Calculated properties

Formula & System & Theory & Remark & Al 2p3/2 BE shift from Al with 3 bonded Cl neighbors in AlCl₃ vapor [eV] \\
\hline
hydroxylated α-Al₂O₃(0001) surface with 15.3 bridging OH groups per nm² & Al atom (bonded to 3 Cl, and to O of the surface) of intact adsorbed AlCl3, coverage 0.73 per nm² & HSE06 ΔSCF on r²SCAN+rVV10 geometries & not checked against measurements & -3.07 \\